DFT results

compound, space group, case, functional, remark, defect formation energy [eV]
monoclinic CuIn5Se8, C2, "neutral missing selenium atom (VSe) (site 3 of 4), supercell size: 28 atoms, reference: pure elements", PBEsol+D3, doubtful: it includes the strain energy of another functional's geometry, 1.71
Cd4ZnSSe4, R3m, "neutral S interstitial, 30-atom cell, from the pure elements", r2SCAN meta-GGA, -, 1.46
Ca2PdIn, P4/mmm, "neutral Ca vacancy, 32-atom cell, from the pure elements", HSE06 hybrid DFT, doubtful: it includes the strain energy of another functional's geometry, 1.02
tetragonal Ca4Ga3Mg, P4/mmm, "neutral missing gallium atom (VGa) (site 2 of 3), supercell size: 32 atoms, reference: pure elements", TM, doubtful: it includes the strain energy of another functional's geometry, 1.60
hexagonal HIOSr, P63mc, "neutral iodine self-interstitial (I_i), supercell size: 32 atoms, reference: pure elements", SevenNet-l3i5+D3(BJ) (machine-learned potential), -, 0.99
triclinic In4Mg5Pd4, P-1, "neutral missing palladium atom (VPd), supercell size: 26 atoms, reference: pure elements", DFT (PBEsol), -, 1.39
trigonal O9Pb3TiZr2, P3m1, "neutral missing lead atom (VPb) (site 1 of 3), supercell size: 30 atoms, reference: pure elements", DFT (PBEsol), -, 4.86
Sc4Zn3Al, R-3m, "neutral Sc-on-Zn antisite (site 1 of 2), 32-atom cell, from the pure elements", r2SCAN+D3(BJ), -, 2.06
tetragonal AuSnSrZn2, I4mm, "neutral missing strontium atom (VSr), supercell size: 25 atoms, reference: pure elements", MS1, doubtful: it includes the strain energy of another functional's geometry, 3.38
tetragonal Al6AuBa, P4/mmm, "neutral aluminum self-interstitial (Al_i), supercell size: 32 atoms, reference: pure elements", SCAN+rVV10, doubtful: it includes the strain energy of another functional's geometry, 1.13
tetragonal SbTaTi2, P42/mmc, "neutral missing antimony atom (VSb), supercell size: 32 atoms, reference: pure elements", rev-vdW-DF2, doubtful: it includes the strain energy of another functional's geometry, 4.33
orthorhombic Ge2Ni5, Cccm, "neutral missing germanium atom (VGe), Ni-rich environment, 28 atoms per supercell", r2SCAN meta-GGA, -, 1.79
rhombohedral CoLaO3, -, "neutral lithium at an interstitial site (Li_i), supercell size: 40 atoms, reference: pure elements", r2SCAN+rVV10, doubtful: it includes the strain energy of another functional's geometry, 1.01
rhombohedral AlPdSr2, R3m, "neutral missing palladium atom (VPd), supercell size: 28 atoms, reference: pure elements", r2SCAN+rVV10, doubtful: it includes the strain energy of another functional's geometry, 2.19
tetragonal HfIn2Pd, P4/mmm, "neutral hafnium self-interstitial (Hf_i), supercell size: 32 atoms, reference: pure elements", r2SCAN meta-GGA, -, 4.30
rhombohedral Al3HfNi4, R-3m, "neutral nickel-on-hafnium antisite defect (NiHf), supercell size: 32 atoms, reference: pure elements", optB88-vdW, doubtful: it includes the strain energy of another functional's geometry, 0.77